Computed values

Calculations on Cu2HgSiSeS2Te (space group Cm, No. 8) ([001] axis strained uniaxially by +3%) with r2SCAN+D3(BJ)+SOC (remark: doubtful) yield a hole mass (harmonic mean over directions) of 0.798 m_e.
With PBEsol, we obtain for ordered Mg0.4Cd0.2Zn0.4Se (space group I-4m2, No. 119) ([100] axis strained uniaxially by +2.4%) a hole mass (harmonic mean over directions) of 0.342 m_e, an energy relative to the unstrained cell of 2.304 meV/atom and a uniaxial stress, positive in tension of 1.278 GPa.
With r2SCAN+rVV10, we obtain for Yb2O2S (space group P-3m1, No. 164) (remark: 4f levels left out) a hole mass (harmonic mean over directions) of 0.897 m_e.
Calculations on NiAs-type BeSe (at 2 GPa) with r²SCAN yield a hole mass (harmonic mean over directions) of 0.395 m_e.